Simulation summary

Compound; System; Functional; Remark; C_Q(⁷⁵As) [MHz]; net unpaired spin inside the atomic Voronoi polyhedron [electrons]
GaAs; silicon incorporated on the arsenic sublattice adjacent to a gallium antisite on the arsenic site, charge 0, spin 1/2, about C1 symmetry, nucleus: As with 4 Ga at 2.45 to 2.47 Å, 4.04 Å from the atom with the most spin; PBEsol on HSE06 geometries; sensitive to the k-mesh; 12.2; 0.053